{"compound": "Mg6CdZnO8", "space_group": "P2/m, monoclinic", "system": "neutral Mg-site vacancy (site 4 of 4), 32-site supercell, all Δμ = 0 relative to the elemental phases", "method": "r2SCAN", "defect formation energy [eV]": 9.04}
{"compound": "LiI", "space_group": "Fm-3m, cubic", "system": "(110) slab, 8.5 Å thick film", "method": "PBE", "surface energy [J m-2]": 0.14}